Calculated properties

## MgZr<sub>4</sub>Se<sub>8</sub> (magnesium zirconium selenide) [C2/m]
r2SCAN meta-GGA results
Fermi-level DOS projected onto Zr 4d orbitals (per eV per Zr atom): 0.95
Fermi-level DOS projected onto Se 4p orbitals (per eV per Se atom): 0.11